First-principles data

1. AlInPSb [#115], on the lattice of GaAlPSb: HSE06 calculated band gap 0.86 eV
2. uranium rhodium silicide (URh2Si2) [#139]: HSE06 electronic DOS in a window of about ±0.4 eV centered on the Fermi energy 0.299 states/eV per atom, largest atomic spin magnetic moment 2.150 μ_B; vs measured: ordered moment = 2 μB (ThCr2Si2 type, for U)